Calculated properties

Task: estimate the LAK on r²SCAN geometries result for an O atom (bonded to 2 Ga and 1 Zn; 3.91 Å from the defect) at interstitial H (charge -1; as H on metal; nearest metals Ga at 1.6 Å, In at 2.6 Å, Zn at 2.7 Å, In at 3.4 Å and Ga at 3.6 Å) in amorphous InGaZnO4 of low density (4.75 g/cm³) (remark: such values missed their lab check; a learned potential made the glass; usually not the lowest form at this charge).
Answer: nuclear quadrupole coupling constant C_Q of ¹⁷O -4.58 MHz